| compound | symmetry | functional | G_Hill [GPa] | Hill Young's modulus E_H [GPa] | polycrystalline Poisson's ratio ν (Hill average) | empirical-model Hv [GPa] | polycrystalline longitudinal elastic wave velocity v_l [km s⁻¹] |
|---|---|---|---|---|---|---|---|
| Al4As3P | Pmm2, orthorhombic | DFT-PBEsol | 40.95 | 104.1 | 0.271 | 6.184 | 6.203 |